* SrLi2PH (#63): PET-OMAD-S (machine-learned potential) GH 31.91 GPa, polycrystalline Young's modulus (Hill) 75.90 GPa, ω_max(Γ) of the simulation cell 991.2 cm⁻¹, νH 0.189, longitudinal sound velocity vl (polycrystalline) 5.462 km/s, speed of sound (shear waves, polycrystal) 3.382 km/s
* Ni2PdCo (#119): EAM (force field) GH 56.92 GPa, polycrystalline Young's modulus (Hill) 152.7 GPa, elastic constant C11 198.2 GPa, elastic constant C12 143.1 GPa, elastic constant C13 138.9 GPa, elastic constant C33 205.2 GPa
* PbSn5O8 (#10): SevenNet-0 (machine-learned potential) (remark: doubtful: it relaxed to a cell whose proportions differ from the given one's by over 8%) GH 22.49 GPa, polycrystalline Young's modulus (Hill) 58.55 GPa, ω_max(Γ) of the simulation cell 566.9 cm⁻¹, ΔE_mix vs. Pbam Pb3O4 and Pbam Sn3O4 72.41 meV per atom, νH 0.301, longitudinal sound velocity vl (polycrystalline) 3.478 km/s
* PdBaSe2 (#63): DFT (PBEsol) GH 16.99 GPa, polycrystalline Young's modulus (Hill) 44.57 GPa, ω_max(Γ) of the simulation cell 267.3 cm⁻¹, νH 0.312, longitudinal sound velocity vl (polycrystalline) 3.199 km/s, speed of sound (shear waves, polycrystal) 1.673 km/s